At the RPBE ΔSCF on r2SCAN+rVV10 geometries level, a Cl atom (in Cl4Ta; bonded to Ta) of reacted TaCl5 (split into Cl4Ta (on W) and Cl (on W)) on clean W(110) surface (coverage = 0.88/nm2) (remark: its lab check passed, but had no case like this; other products may be lower) shows a binding energy of the Cl 2p3/2 photoemission line (zero at the Fermi level, calibrated using one measured line) of 198.49 eV.
At the HSE06 ΔSCF on r2SCAN+rVV10 geometries level, a Cl atom (bonded to Ti, and to In of the surface) of intact adsorbed TiCl4 on bare a-InGaZnO4 surface (coverage = 0.86/nm2) (remark: its lab check passed, but had no case like this; one small patch, and a learned potential made the glass) shows a binding energy Eb of the chlorine 2p3/2 level with respect to the vacuum level of the surface without adsorbates (calibrated to one measured line) of 204.81 eV.
At the r2SCAN ΔSCF on r2SCAN+rVV10 geometries level, a Cl atom (in Cl2H2MoO2; bonded to Mo; accepting 2 H bonds from O) of the adsorbed product of the step O-MoCl3(OH)* + H2O → O-MoCl2(OH)2* + HCl (earlier: MoCl5 binds at O-H and loses Cl as HCl, then H2O replaces the grafted group's Cl with OH, releasing HCl) on (101)-oriented α-cristobalite SiO2 with a single-silanol surface concentration of 4.9 × 10¹⁴ cm⁻² (coverage = 0.61/nm2) (remark: its lab check passed, but had no case like this; the product may have lower forms) shows a binding energy Eb of the chlorine 2p3/2 level with respect to the vacuum level of the surface without adsorbates (calibrated to one measured line) of 204.60 eV.
At the r2SCAN ΔSCF on r2SCAN+rVV10 geometries level, a Cl atom (in Cl3MoO; bonded to Mo, and to Ru of the surface) of the adsorbed product of the step MoOCl4 → MoOCl3* + Cl* on clean Ru(0001) surface (coverage = 0.99/nm2) (remark: its lab check passed, but had no case like this; the product may have lower forms) shows a binding energy of the Cl 2p3/2 photoemission line (zero at the Fermi level, calibrated using one measured line) of 198.94 eV.
At the PBEsol ΔSCF on r2SCAN+rVV10 geometries level, a Cl atom (bonded to Al, and to Si of the surface) of intact adsorbed AlMe2Cl on CoSi2(111) without adsorbates, its outer trilayer consisting of one Co plane between two Si planes (coverage = 0.91/nm2) (remark: its lab check passed, but had no case like this; at best metastable, as a reacted form is lower) shows a binding energy of the Cl 2p3/2 photoemission line (zero at the Fermi level, calibrated using one measured line) of 198.91 eV.
According to PBEsol ΔSCF on r2SCAN+rVV10 geometries, a Cl atom (in Cl3HMoO; bonded to Mo; one of 3 alike) of the adsorbed product of the step O-MoCl4* + H2O → O-MoCl3(OH)* + HCl (earlier: MoCl5 binds at O-H and loses Cl as HCl) on hydroxylated α-Al2O3(0001) surface with 15.3 bridging OH groups per nm² (coverage = 0.73/nm2) (remark: its lab check passed, but had no case like this; the product may have lower forms) has a binding energy Eb of the chlorine 2p3/2 level with respect to the vacuum level of the surface without adsorbates (calibrated to one measured line) of 202.81 eV.
According to PBEsol ΔSCF on r2SCAN+rVV10 geometries, a Cl atom (bonded to Al, and to Si of the surface; one of 2 alike) of intact adsorbed AlMeCl2 on p(2×2) asymmetric-dimer reconstruction of clean Si(100) (coverage = 0.85/nm2) (remark: its lab check passed, but had no case like this; at best metastable, as a reacted form is lower) has a binding energy Eb of the chlorine 2p3/2 level with respect to the vacuum level of the surface without adsorbates (calibrated to one measured line) of 204.75 eV.
At the PBEsol ΔSCF on r2SCAN+rVV10 geometries level, a Cl atom (in Cl2Si; bonded to Si) of reacted SiHCl3 (split into Cl2Si (on Ir and O), H (on O) and Cl (on Ir)) on Ir(111), with a quarter layer of O in fcc hollows (2×2) (coverage 0.98 per nm²) (remark: its lab check passed, but had no case like this; other products may be lower) shows a binding energy of the Cl 2p3/2 photoemission line (zero at the Fermi level, calibrated using one measured line) of 198.94 eV.
At the PBEsol ΔSCF on r2SCAN+rVV10 geometries level, a Cl atom (bonded to Ge of the surface) of the adsorbed product of the step MoO2Cl2 → MoO2Cl* + Cl* on bare Ge(100), with buckled dimers (p(2×2)) (coverage 0.78 per nm²) (remark: its lab check passed, but had no case like this; the product may have lower forms) shows a binding energy Eb of the chlorine 2p3/2 level with respect to the vacuum level of the surface without adsorbates (calibrated to one measured line) of 202.99 eV.
According to PBEsol ΔSCF on r2SCAN+rVV10 geometries, a Cl atom (bonded to Si; one of 2 alike) of intact adsorbed Si2Cl6 on RuAl(110) (clean surface) (coverage = 1.00/nm2) (remark: its lab check passed, but had no case like this; at best metastable, as a reacted form is lower; a charge-transfer final state, so the main line may lie higher) has a binding energy of the Cl 2p3/2 photoemission line (zero at the Fermi level, calibrated using one measured line) of 200.40 eV.
At the PBEsol ΔSCF on r2SCAN+rVV10 geometries level, a Cl atom (bonded to 3 Co of the surface) of reacted MoCl5 (split into Cl4Mo (on Co) and Cl (on Co)) on clean Co(0001) surface (coverage = 1.19/nm2) (remark: its lab check passed, but had no case like this; other products may be lower) shows a binding energy of the Cl 2p3/2 photoemission line (zero at the Fermi level, calibrated using one measured line) of 198.59 eV.
According to RPBE ΔSCF on r2SCAN+rVV10 geometries, a Cl atom (bonded to Si) of intact adsorbed SiCl4 on pristine (010) facet of Pnma NiSi (smallest lattice constant b) (coverage = 0.89/nm2) (remark: its lab check passed, but had no case like this; the thin slab distorts; the surface is metastable, as it has a lower form; at best metastable, as a reacted form is lower; a charge-transfer final state, so the main line may lie higher) has a binding energy of the Cl 2p3/2 photoemission line (zero at the Fermi level, calibrated using one measured line) of 199.51 eV.
According to PBEsol ΔSCF on r2SCAN+rVV10 geometries, a Cl atom (in Cl4Mo; bonded to Mo; one of 2 alike) of the adsorbed product of the step MoCl5 → MoCl4* + Cl* on clean Al(111) surface (coverage = 0.91/nm2) (remark: its lab check passed, but had no case like this; the product may have lower forms) has a binding energy of the Cl 2p3/2 photoemission line (zero at the Fermi level, calibrated using one measured line) of 198.19 eV.
According to PBEsol ΔSCF on r2SCAN+rVV10 geometries, a Cl atom (bonded to Al, and to Ti of the surface) of intact adsorbed AlMe2Cl on bare, unpassivated (001) surface of the C54 polymorph of TiSi2 (coverage = 0.64/nm2) (remark: its lab check passed, but had no case like this; the thin slab distorts; the surface is metastable, as it has a lower form; at best metastable, as a reacted form is lower) has a binding energy of the Cl 2p3/2 photoemission line (zero at the Fermi level, calibrated using one measured line) of 199.43 eV.
At the PBEsol ΔSCF on r2SCAN+rVV10 geometries level, a Cl atom (in Cl3Hf; bonded to Hf; accepting an H bond from N; one of 2 alike) of the adsorbed product of the step N-H* + HfCl4 → N-HfCl3* + HCl on aminated m-HfO2(001) surface with bridging NH2 and bridging OH coverages of 3.8 and 3.8 nm⁻², respectively (coverage = 0.95/nm2) (remark: its lab check passed, but had no case like this; the surface is metastable, as it has a lower form; the product may have lower forms) shows a binding energy Eb of the chlorine 2p3/2 level with respect to the vacuum level of the surface without adsorbates (calibrated to one measured line) of 202.73 eV.
According to r2SCAN ΔSCF on r2SCAN+rVV10 geometries, a Cl atom (bonded to Si; accepting an H bond from N; one of 2 alike) of intact adsorbed SiCl4 on amorphous Si3N4 with 4.3 NH2 and 4.3 NH per nm² (coverage 0.86 per nm²) (remark: its lab check passed, but had no case like this; one small patch, and a learned potential made the glass; the surface is metastable, as it has a lower form; a bond of the surface opens) has a binding energy Eb of the chlorine 2p3/2 level with respect to the vacuum level of the surface without adsorbates (calibrated to one measured line) of 203.30 eV.
At the r2SCAN ΔSCF on r2SCAN+rVV10 geometries level, a Cl atom (bonded to Mo) of intact adsorbed MoCl5 on clean Mo(110) surface (coverage = 0.89/nm2) (remark: its lab check passed, but had no case like this; may be in another magnetic state; at best metastable, as a reacted form is lower; a charge-transfer final state, so the main line may lie higher) shows a binding energy of the Cl 2p3/2 photoemission line (zero at the Fermi level, calibrated using one measured line) of 196.96 eV.
According to PBEsol ΔSCF on r2SCAN+rVV10 geometries, a Cl atom (in Cl3Hf; bonded to Hf, and to Zn of the surface; one of 2 alike) of the adsorbed product of the step HfCl4 → HfCl3* + Cl* on bare wurtzite ZnO(10-10) (coverage 0.75 per nm²) (remark: its lab check passed, but had no case like this; the product may have lower forms) has a binding energy Eb of the chlorine 2p3/2 level with respect to the vacuum level of the surface without adsorbates (calibrated to one measured line) of 204.50 eV.
According to PBEsol ΔSCF on r2SCAN+rVV10 geometries, a Cl atom (in AlCl2; bonded to Al, and to Al of the surface) of reacted AlCl3 (split into AlCl2 (on Al and F) and Cl (on Al)) on AlN(0001) with a 3:4 ratio of adsorbed F to top-layer Al (coverage = 1.00/nm2) (remark: its lab check passed, but had no case like this; the slab has an unscreened polarization field; the slab's own field lowers the top's lines by roughly 0.55 eV against the substrate's; other products may be lower) has a binding energy Eb of the chlorine 2p3/2 level with respect to the vacuum level of the surface without adsorbates (calibrated to one measured line) of 206.31 eV.
At the RPBE ΔSCF on r2SCAN+rVV10 geometries level, a Cl atom (bonded to Al) of intact adsorbed AlCl3 on bare Cu(111) (coverage 1.14 per nm²) (remark: its lab check passed, but had no case like this) shows a binding energy of the Cl 2p3/2 photoemission line (zero at the Fermi level, calibrated using one measured line) of 198.47 eV.
According to PBEsol ΔSCF on r2SCAN+rVV10 geometries, a Cl atom (bonded to Zr; one of 2 alike) of gaseous dichlorobis(cyclopentadienyl)zirconium (ZrCp2Cl2) (gas phase, single molecule) (remark: its lab check passed, but lacked some of these elements) has a Cl 2p3/2 XPS binding energy on the vacuum scale with single-line experimental calibration of 204.18 eV and a Cl 2p3/2 XPS chemical shift referenced to the Cl atom bonded to H in the free HCl molecule of -3.21 eV.